Simulation summary

crystal; space group; system; method; result; expt.
moganite (SiO2); C2/c; +3% biaxial strain in the (100) plane; DFT (r2SCAN); "length of lattice vector a 13.91 angstrom; unit-cell parameter b 5.013 angstrom; lattice parameter c 8.975 angstrom; mass density 2.482 g/cc; average nearest-neighbor distance 1.613 angstrom; shortest center-to-vertex distance in the O coordination polyhedron 1.612 angstrom"; unstrained SiO2 (hexagonal): density = 2650 kg/m³ (298 K)
ordered In₀.₂Al₀.₈N; I4̄; -; DFT (r2SCAN); "length of lattice vector a 7.079 angstrom; lattice parameter c 4.500 angstrom; mass density 4.311 g/cc; average nearest-neighbor distance 1.916 angstrom"; -
LaOsSi3; I4mm; -2% biaxial strain in the (001) plane; DFT (r2SCAN); "length of lattice vector a 4.197 angstrom; lattice parameter c 10.15 angstrom; mass density 7.677 g/cc; average nearest-neighbor distance 2.508 angstrom; shortest center-to-vertex distance in the Os coordination polyhedron 2.366 angstrom; maximum first-shell bond length around osmium 2.374 angstrom"; -
Li7TaO6; R3; -2.4% biaxial strain in the (0001) plane; DFT (r2SCAN); "length of lattice vector a 5.384 angstrom; lattice parameter c 14.82 angstrom; mass density 4.359 g/cc; average nearest-neighbor distance 1.880 angstrom; shortest center-to-vertex distance in the Ta coordination polyhedron 1.983 angstrom; maximum first-shell bond length around tantalum 2.018 angstrom"; -
GeSi₈C; R3m; -; DFT (r2SCAN); "length of lattice vector a 3.728 angstrom; lattice parameter c 45.93 angstrom; mass density 2.787 g/cc; average nearest-neighbor distance 2.225 angstrom"; -
Ga₂AlNP₂; I4̄m2; -1.5% uniaxial deformation along [001]; DFT (r2SCAN); "length of lattice vector a 3.666 angstrom; lattice parameter c 15.13 angstrom; mass density 3.958 g/cc; average nearest-neighbor distance 2.192 angstrom; shortest center-to-vertex distance in the P coordination polyhedron 2.309 angstrom; maximum first-shell bond length around phosphorus 2.313 angstrom"; -
stannite Cu₂ZnSiTe₄; I4̄2m; -; DFT (r2SCAN); "length of lattice vector a 5.978 angstrom; lattice parameter c 11.90 angstrom; mass density 5.708 g/cc; average nearest-neighbor distance 2.570 angstrom; shortest center-to-vertex distance in the Zn coordination polyhedron 2.672 angstrom; maximum first-shell bond length around zinc 2.672 angstrom"; a = 5.972 Å (tetragonal), density = 5.77 g/cm³ (stannite, 300 K, X-ray)
Sc3HfZr2Ni6; C2/m; +1% biaxial strain in the (001) plane; DFT (r2SCAN); "length of lattice vector a 9.123 angstrom; unit-cell parameter b 6.361 angstrom; lattice parameter c 7.042 angstrom; mass density 7.323 g/cc; average nearest-neighbor distance 2.665 angstrom; shortest center-to-vertex distance in the Hf coordination polyhedron 2.671 angstrom"; -